Computed values

- Co4Ir3 (#71), Zn as a dilute alloying solute: r2SCAN E_sol(Zn) -0.33 eV, E_sol(Zn) at the solubility limit 0.15 eV, volume change per Zn solute atom 1.7 Å³
- B27 titanium monosilicide, Zn as a dilute alloying solute: r2SCAN E_sol(Zn) 0.54 eV, E_sol(Zn) at the solubility limit 0.56 eV, volume change per Zn solute atom 2.7 Å³
- Zr6C5 (#12), Zn as a dilute alloying solute: r2SCAN E_sol(Zn) 1.93 eV, E_sol(Zn) at the solubility limit 2.40 eV, volume change per Zn solute atom 11.2 Å³
- FeCo10B3 (Fm-3m), dilute Zn solute: r2SCAN E_sol(Zn) 0.14 eV, E_sol(Zn) at the solubility limit 0.25 eV, volume change per Zn solute atom 1.3 Å³